HSE06 on r2SCAN geometries predicts that an O atom (bonded to 3 Ga; to 3 Ga and 1 Zn without the defect; 3.64 Å from the defect) at an O vacancy holding two H (charge 0; as two H on metals; the missing O was bonded to 2 Ga and 1 Zn; nearest metals Zn at 1.8 Å, Ga at 2.0 Å, Ga at 2.2 Å, In at 3.6 Å and Zn at 3.7 Å) in a-InGaZnO4 model prepared by cooling at 270 K/ps (remark: such values missed their lab check; a learned potential made the glass; includes a lasting rearrangement of the glass) has a nuclear quadrupole coupling constant C_Q of ¹⁷O of -5.10 MHz.